DFT results

Si₅C₃SnGe (Cm) by AM05 (remark: doubtful: it includes the strain energy of another functional's geometry) -> mixing energy relative to Si₅C₃Ge₂ and Si₅C₃Sn₂ in the Cm structure 8.356 meV per atom